First-principles data

[PBEsol] orthorhombic Hg3S2Se (Cmc21): frequency of the lowest Γ-point optical mode (negative values denote imaginary frequencies) = 22.55 cm^-1
[MACE-MPA-0 (machine-learned potential)] tetragonal ScPd2Cu (I4/mmm): frequency of the lowest Γ-point optical mode (negative values denote imaginary frequencies) = 113.9 cm^-1
[PET-MAD-S 1.6 (machine-learned potential)] MgY3Ir2RhZn2 (Amm2): frequency of the lowest Γ-point optical mode (negative values denote imaginary frequencies) = 77.36 cm^-1
[PBEsol] tetragonal Mo3Cr4 (I4/mmm): frequency of the lowest Γ-point optical mode (negative values denote imaginary frequencies) = 89.75 cm^-1